Simulation summary

* Hf2TlC in P63/mmc, N substituting for C, 1 in 8: DFT-HSE06 density of electronic states g(E) within roughly 0.4 eV on either side of the Fermi level 0.201 states/eV per atom
* Tc2P3 in C2/m, neutral P vacancy (site 3 of 3), 30-atom cell: DFT-r2SCAN density of electronic states g(E) within roughly 0.4 eV on either side of the Fermi level 0.401 states/eV per atom
* AuAg6In2 in C2/m, neutral In vacancy, 36-atom cell: DFT-PBEsol density of electronic states g(E) within roughly 0.4 eV on either side of the Fermi level 0.289 states/eV per atom
* NbW3Al2N6 in P1: HSE12s density of electronic states g(E) within roughly 0.4 eV on either side of the Fermi level 0.293 states/eV per atom
* YScSn in P4/nmm: DFT-r2SCAN density of electronic states g(E) within roughly 0.4 eV on either side of the Fermi level 0.845 states/eV per atom
* TiMoSeTe3 in P-1, neutral Se vacancy, 24-atom cell: rVV10 (remark: doubtful: the average over energy may be far from the value at the Fermi level itself, and can even change the other way) density of electronic states g(E) within roughly 0.4 eV on either side of the Fermi level 0.595 states/eV per atom
* Y3Ag2Si4 in C2/m, Al substituting for Si (next to 2 Ag and 1 Si), 1 in 12: DFT (LDA) density of electronic states g(E) within roughly 0.4 eV on either side of the Fermi level 0.425 states/eV per atom
* Mg4Pt3 in R-3m, Ni substituting for Pt (14-fold site), 1 in 12: DFT-HSE06 density of electronic states g(E) within roughly 0.4 eV on either side of the Fermi level 0.285 states/eV per atom